Simulation summary

Calculations on Co(acac)2 adsorbed on Si-terminated CoSi2(111) precovered with 16.1 Si per nm² (1.49 nm² cell, acac: acetylacetonate) with rev-vdW-DF2 yield a nearest surface Si distance from adsorbate Co of 2.28 Å, a nearest surface Si distance from adsorbate O of 1.66 Å, a d_max(Co-C) within the adsorbate of 2.23 Å, a r_max(C–C), adsorbate-internal bonds of 1.51 Å, a d_max(Co-O) within the adsorbate of 2.02 Å and a d_max(C-O) within the adsorbate of 1.42 Å.